First-principles data

hydroxyl-covered monoclinic HfO2(-111) with OH densities of 2.3 nm⁻² (terminal) and 2.3 nm⁻² (bridging), surface Hf atom (bonded to 6 O, and to F of the adsorbate; 1.5 Å below the adsorbate-free surface's top heavy atom; one of 2 alike) beside reacted XeF2 (split into Xe (on Hf) and 2 × F (on Hf)), adsorbed at a surface density of 0.76 × 10¹⁴ per cm² by HSE06 ΔSCF on r2SCAN+rVV10 geometries (remark: its lab check passed, but had no case like this; other products may be lower; less sure for a transition metal in a compound) → binding energy offset of the hafnium 4f7/2 photoemission peak from the substrate's own peak 0.03 eV